{"compound": "bilayer of PtSSe (Se-Pt-S from the bottom) on SnS2 in AbC AcB stacking", "system": "sites lettered from the bottom, anions in capitals, strained to a common lattice", "method": "DFT (LDA)", "remark": "not checked against measurements", "valence band maximum relative to the vacuum above [eV]": -6.479, "conduction band minimum relative to the vacuum above [eV]": -5.951}
{"compound": "wurtzite AlN", "system": "vacancy-lithium pair (VN–LiAl), charge 0, spin 1/2, about Cs symmetry, nucleus: N with 4 Al at 1.84 to 1.93 Å, 3.14 Å from the atom with the most spin, mean of 2 alike", "method": "DFT-HSE06", "net p spin on the atom (in its PAW sphere) [electrons]": 0.017}
{"compound": "gaseous Te(NH2)(NHtBu)", "system": "name: amido(tert-butylamido)tellurium", "method": "ωB97M-V//ωB97X-D3(BJ)", "remark": "not checked against measurements", "vertical ionization energy [eV]": 8.01, "adiabatic electron affinity [eV]": 0.23, "anion vertical detachment energy [eV]": 1.65}
{"compound": "amorphous HfO2 with 6.7 F per nm²", "system": "Cl atom (bonded to Al, and to Hf of the surface) of intact adsorbed AlMe2Cl, coverage 0.84 per nm²", "method": "PBEsol ΔSCF on r²SCAN+rVV10 geometries", "remark": "its lab check passed, but had no case like this; one small patch, and a learned potential made the glass; the surface is metastable, as it has a lower form", "core-level Cl 2p3/2 binding energy (from the vacuum level of the adsorbate-free surface, calibrated to one measured line) [eV]": 204.65}